## Ce2AmBi3 in P-3m1
r²SCAN+rVV10 results
wavelength of the reflectance dip: 460 nm
reflectivity at the bottom of the spectral dip: 35 %

## RhNb4Ta3 in No. 123
r2SCAN results
CIELAB lightness L*: 83
CIE a*: 0.00
CIE b*: 11
CIE 1976 a,b chroma: 11

## ZnHgBaF6 in No. 149
r2SCAN results
electron effective mass for density of states calculations: 0.70 m0
CB effective density of states at 300 K: 1.5e+19 cm^-3
energy separation to the next conduction band: 4.42 eV
effective mass of holes: 11 m0
valence-band density-of-states effective mass: 14 m0
hole effective density of states (Nv) at 300 K: 1.3e+21 cm^-3

## SrAg2CoF8 in P1
r²SCAN+U results
mean atomic volume: 13.7 A^3/atom

## K3GeF7 in No. 127
r2SCAN results
n(K 3p) per atom summed over filled states: 6.0
potassium 3p band centre (filled states only, valence band top at zero): -10.46 eV
n(Ge 4s) per atom summed over filled states: 0.5
germanium 4s band centre (filled states only, valence band top at zero): -7.78 eV
n(Ge 4p) per atom summed over filled states: 0.7
germanium 4p band centre (filled states only, valence band top at zero): -5.10 eV

## KSrYB2O6 in No. 11
r²SCAN shifted to the HSE06 gap results
E_onset (direct absorption, α = 1/μm): 6.96 eV
calculated absorption onset relative to the band gap: 1.27 eV
E_onset (direct absorption, α = 10/μm): 7.44 eV
direct absorption coefficient at 589 nm: 0.00 per μm
ideal solar cell efficiency η (thickness L = 0.5 μm, direct absorption): 0.0 %

## NpPtBa2O6 in No. 12
r2SCAN results
calculated bandgap: 0.92 eV

## Ag2NO3Cl in No. 62
HSE06 results
calculated bandgap: 3.25 eV

## MgCs2HF3 in No. 71
r²SCAN with spin–orbit coupling results
spin splitting ΔEVB: 0.00 meV
spin-splitting coefficient αVB: 0.00 eV Å
conduction-band spin splitting: 0.00 meV
CB spin-splitting coefficient α: 0.00 eV Å

## NbMoRhPt in Pmmm
r2SCAN results
wavelength of the reflectance dip: 690 nm
reflectivity at the bottom of the spectral dip: 60 %

## UZr4N5 in I4/m
r2SCAN results
total magnetic moment per atom: 0.00 μ_B/atom

## VFe4Pt5 in P4/mmm
r2SCAN results
shear modulus μ: 100 GPa
E: 262 GPa
negative ratio of transverse to axial strain: 0.31
mass density: 14.9 g/cm^3
K: 225 GPa
universal anisotropy factor AU: 0.77

## BaCoFeCmO6 in Cm
r²SCAN+U results
mean atomic volume: 11.7 A^3/atom

## BaAu2Zn3 in C2/m
r2SCAN results
N(EF): 0.33 per eV per atom

## C6H6N2O in No. 14
r²SCAN+rVV10 results
H–N nearest-neighbor distance: 1.02 Å
C–H nearest-neighbor distance: 1.08 Å
C–O nearest-neighbor distance: 1.25 Å
C–N nearest-neighbor distance: 1.33 Å
NN C–C separation: 1.39 Å

## Zn3Ti3N in No. 227
r2SCAN results
bulk modulus B0: 151 GPa